Formula & Symmetry & Case & Functional & Remark & ¹⁷O A_iso [MHz] & Anisotropic ¹⁷O hyperfine coupling constant b (A∥ = a + 2b) [MHz] \\
\hline
monoclinic HfO2 & P21/c & S on O's site next to Sr on Hf's site, charge -1, spin 1/2, on the O site with 3 Hf at a mean 2.08 Å, about C1 symmetry, nucleus: O with 4 Hf at 2.14 to 2.29 Å, 2.91 Å from the atom with the most spin & r²SCAN on HSE06 geometries & this charge is never the stable one; in a test radical the isotropic part was over 25% off the all-electron value & -6.87 & -2.39 \\